Compound & Symmetry & Case & lab value & Functional & Computed min. direct gap [eV] \\
\hline
rhombohedral Y2Sc2InN5 & R3m, No. 160 & -2.25% uniaxial strain along [0001] & - & DFT-PBEsol & 1.207 \\
15R-zinc sulfide & R3m, No. 160 & +6.75% shear strain between [11-20] and [1-100] & unstrained ZnS (sphalerite, F-43m): band gap 3.7 eV (0 K) & PBE+D2 & 2.064 \\